{"compound": "Imma BaAg2(011) on P42/mnm Ti2N(110)", "method": "r²SCAN+rVV10", "work of separation [J/m2]": 1.82, "shortest interatomic distance across the interface [Å]": 2.71, "contact potential across the interface [eV]": -1.04}
{"compound": "P42/mnm Bi2MgO6(100) on P42/mnm SnO2(100)", "method": "r²SCAN+rVV10 with HSE06 band edges", "valence band offset Ev(Bi₂MgO₆) − Ev(SnO₂) [eV]": -0.04, "conduction band offset Ec(Bi₂MgO₆) − Ec(SnO₂) [eV]": -1.82}
{"compound": "ZrSi(001)/Si(111) interface with B substituted for Si", "system": "0.49×10¹⁴ atoms/cm²", "method": "DFT-r2SCAN", "remark": "a nearly equal site gives another shift; the contact is strongly strained; the reference site may not be converged; an idealized interface; this method failed its lab check", "interface segregation energy E_seg with respect to bulk Si [eV]": -0.41, "E_seg (relative to bulk ZrSi) [eV]": -0.63}
{"compound": "Ni(111) on KCl(110) (rock salt structure)", "method": "r²SCAN+rVV10", "equilibrium interface separation deq [Å]": 2.52}
{"compound": "Y3Os on amorphous ZrO2", "method": "r²SCAN with HSE06 band edges", "remark": "a learned potential made the glass; doubtful", "ΦBp [eV]": 4.371}
{"compound": "Al/AlGaN₂(0001)", "method": "DFT-r2SCAN", "interfacial energy per unit area (γ_int) [J/m2]": -2.01}
{"compound": "P4/mcc TaTe₄(100)/P2/c LuTaO₄(11-1) stack", "method": "r²SCAN+rVV10", "shortest interatomic distance across the interface [Å]": 3.00, "potential step due to the interface dipole [eV]": -0.72}
{"compound": "Im-3m Li(110) on P21/c ZrO2(110)", "method": "r²SCAN+rVV10 with HSE06 band edges", "remark": "this method failed a lab check: a barrier's change between two metals on one substrate", "ΦBn [eV]": 0.39, "ΦBp [eV]": 4.81}
{"compound": "F-43m CdSe(100)/F-43m ZnTe(100), lattice match 2", "method": "r²SCAN+rVV10 with dielectric-dependent hybrid r²SCAN band edges", "valence band offset Ev(CdSe) − Ev(ZnTe) [eV]": -0.93, "measured": "the interface of ZnTe with CdSe: valence band offset 0.64 eV (in size)"}
{"compound": "C2/m TaSb₂(001)/I4/mmm Ba₂ZnN₂(110) stack", "method": "r²SCAN+rVV10", "remark": "this method failed a lab check: work of separation", "work of separation [J/m2]": 2.15}
{"compound": "F-43m ScAuSn(110) on Fm-3m BaF2(110)", "method": "r²SCAN+rVV10", "work of separation [J/m2]": 1.05, "shortest interatomic distance across the interface [Å]": 2.01, "potential step due to the interface dipole [eV]": 2.02}
{"compound": "P6₃/mmc Er(10-10)/I4₁/amd HfSiO₄(101) stack", "method": "r²SCAN+rVV10", "shortest interatomic distance across the interface [Å]": 2.22, "potential step due to the interface dipole [eV]": 1.23}
{"compound": "P6₃/mcm Ta₅N₆(0001)/C2/c Pd₅B₂(201) stack", "method": "r²SCAN+rVV10", "work of separation [J/m2]": 3.24, "shortest interatomic distance across the interface [Å]": 2.24, "contact potential across the interface [eV]": -0.71}
{"compound": "Bi_(Ge,Si) at the PtSi(110)/Si₀.₅Ge₀.₅(111) interface", "system": "1.25×10¹⁴ atoms/cm²", "method": "DFT-HSE06", "remark": "the reference site may not be converged; a lone dopant may differ; an idealized interface; the same calculation in r2SCAN failed its lab check", "E_seg (relative to bulk Si₀.₅Ge₀.₅) [eV]": -1.15, "E_seg (relative to bulk PtSi) [eV]": -2.15, "energy change on moving the impurity from the interior of Si₀.₅Ge₀.₅ to the interior of PtSi [eV]": 1.00}
{"compound": "Cd₃Mn gate on amorphous Al₂O₃", "method": "DFT-r2SCAN", "remark": "a learned potential made the glass; this method failed a lab check: effective work function on HfO₂", "effective work function of the metal on the dielectric [eV]": 3.840}
{"compound": "amorphous Ta₀.₉Hf₀.₁O₂.₄₅/Si₃Ge", "method": "r²SCAN with hybrid band edges", "remark": "a learned potential made the glass; this method failed its lab check", "CBO (Ta₀.₉Hf₀.₁O₂.₄₅ relative to Si₃Ge) [eV]": 0.896, "VBO (hole barrier) [eV]": 3.814}
{"compound": "crystalline IrNb gate on amorphous HfSiO₄, interfacial oxygen 4.5 nm⁻²", "method": "DFT-r2SCAN", "remark": "a learned potential made the glass; this method failed its lab check", "effective work function of the metal on the dielectric [eV]": 4.915}
{"compound": "Sc(0001) on TaN-ended Ta2N(11−21) (ε-Fe2N structure)", "method": "r²SCAN+rVV10", "remark": "this method failed its lab check", "work of separation [J/m2]": 3.78, "work of adhesion (lesser of the work of separation and twice the metal surface energy) [J/m2]": 3.00, "contact angle [deg]": 0}
{"compound": "I4₁/amd YSi₂(101)/I4/mmm Tb₂O₂Te(102) stack", "method": "r²SCAN+rVV10", "shortest interatomic distance across the interface [Å]": 1.84, "potential step due to the interface dipole [eV]": 0.44}
{"compound": "P6₃mc CuI(11-20)/P-42₁m AgYTe₂(001) stack", "method": "r²SCAN+rVV10", "work of separation [J/m2]": 0.67, "shortest interatomic distance across the interface [Å]": 2.53, "potential step due to the interface dipole [eV]": -0.08}
{"compound": "interface of AlAs₁₋ₓSbₓ (x = 0.6875) with Al₀.₀₆₂₅Ga₀.₉₃₇₅As₀.₃₁₂₅Sb₀.₆₈₇₅, coherently strained to (001)-oriented GaSb", "method": "HSE06 + spin-orbit coupling", "conduction band offset Ec(Al₀.₀₆₂₅Ga₀.₉₃₇₅As₀.₃₁₂₅Sb₀.₆₈₇₅) − Ec(AlAs₀.₃₁₂₅Sb₀.₆₈₇₅) [eV]": -0.509, "valence band offset Ev(AlAs₀.₃₁₂₅Sb₀.₆₈₇₅) − Ev(Al₀.₀₆₂₅Ga₀.₉₃₇₅As₀.₃₁₂₅Sb₀.₆₈₇₅) [eV]": -0.454, "computed band gap Eg of AlAs₀.₃₁₂₅Sb₀.₆₈₇₅ [eV]": 1.368, "computed band gap Eg of Al₀.₀₆₂₅Ga₀.₉₃₇₅As₀.₃₁₂₅Sb₀.₆₈₇₅ [eV]": 0.405}
{"compound": "Pm-3m Fe₄N(100)/P4/nmm LaCuOS(001) stack", "method": "r²SCAN+rVV10", "shortest interatomic distance across the interface [Å]": 2.34, "potential step due to the interface dipole [eV]": 1.19}
{"compound": "Pnnm RuSb2(110) on P3121 Se(10-10)", "method": "r²SCAN+rVV10 with HSE06 band edges", "valence band offset Ev(RuSb₂) − Ev(Se) [eV]": 0.71, "conduction band offset Ec(RuSb₂) − Ec(Se) [eV]": -0.34}
{"compound": "F-43m AlP(110)/Pmc2₁ AlInN₂(100) [wurtzite (11-20)]", "method": "r²SCAN+rVV10 with HSE06 band edges", "valence band offset Ev(AlP) − Ev(AlInN₂) [eV]": 0.96, "conduction band offset Ec(AlP) − Ec(AlInN₂) [eV]": 0.72}
{"compound": "P63mc BeO(10-10) on I4/mmm Rb2CaH4(001)", "method": "r²SCAN+rVV10 with HSE06 band edges", "valence band offset Ev(BeO) − Ev(Rb₂CaH₄) [eV]": -1.15, "conduction band offset Ec(BeO) − Ec(Rb₂CaH₄) [eV]": 4.02}
{"compound": "C2/c Y₂SiO₅(10-1)/P-6m2 InSe(0001) stack", "method": "r²SCAN+rVV10", "work of separation [J/m2]": 0.27, "shortest interatomic distance across the interface [Å]": 2.97, "potential step due to the interface dipole [eV]": 0.19}
{"compound": "I-42d MgSiAs₂(101)/I-42d AgGaSe₂(101), lattice match 3", "method": "DFT-HSE06", "remark": "this method missed its lab check", "valence band offset Ev(MgSiAs₂) − Ev(AgGaSe₂) [eV]": -0.17, "conduction band offset Ec(MgSiAs₂) − Ec(AgGaSe₂) [eV]": 0.19}
{"compound": "P-4m2 InGaAs2(112) [zincblende (110)] on I-42d ZnSnP2(110), fit 3", "method": "DFT-HSE06", "remark": "not checked against measurements", "valence band offset Ev(InGaAs₂) − Ev(ZnSnP₂) [eV]": 0.44, "conduction band offset Ec(InGaAs₂) − Ec(ZnSnP₂) [eV]": -0.69}
{"compound": "Pmmn Ag₃Sn(021)/Cmce P(010) stack", "method": "r²SCAN+rVV10", "shortest interatomic distance across the interface [Å]": 2.64, "potential step due to the interface dipole [eV]": -0.09}
{"compound": "Pm-3m TbZn(110) on P63/mmc GaS(0001)", "method": "r²SCAN+rVV10", "remark": "this method failed a lab check: work of separation", "work of separation [J/m2]": 1.06}
{"compound": "Cu on ZnS(110)", "method": "r²SCAN with HSE06 band edges", "remark": "this method failed a lab check: a barrier's change between two contacts on one III–V crystal; this method failed a lab check: a barrier's change between two nitrides or other such compounds on Si or Ge", "ΦBn [eV]": 1.53, "ΦBp [eV]": 1.83, "measured": "Cu on ZnS: Schottky barrier for electrons 1.75 eV (298 K, vacuum-cleaved surface, photoresponse)"}
{"compound": "NbC/In₂AsP(001)", "method": "r²SCAN with HSE06 band edges", "remark": "this method failed a lab check: a barrier's change between two contacts on one III–V crystal; this method failed a lab check: a barrier's change between two nitrides or other such compounds on Si or Ge", "ΦBn [eV]": -0.09, "ΦBp [eV]": 0.84}